Simulation summary

According to harmonic transition-state theory on rev-vdW-DF2, CCCHO(ads) → CHCC(ads) + O(ads) on the Mo(111) surface (remark: this method missed its lab check on barriers) has a log10 of the forward rate constant in s⁻¹ (200 °C) of 8.5, a log10 of the forward rate constant in s⁻¹ (300 °C) of 9.4, a log10 of the forward rate constant in s⁻¹ (400 °C) of 10.0 and a log10 of the backward rate constant in s⁻¹ (300 °C, per site at unit coverages) of 0.5.